Simulation summary

Calculations on rhodium(IV) oxide (Pa-3, No. 205) with mBEEF yield a DOS near EF (about ±0.4 eV) of 0.660 states/eV per atom.
Calculations on substitutional Sn on the Zr site in 1T-zirconium(IV) telluride (P-3m1, No. 164) (substituted fraction x = 1/9) with HSE12s yield a DOS near EF (about ±0.4 eV) of 0.207 states/eV per atom.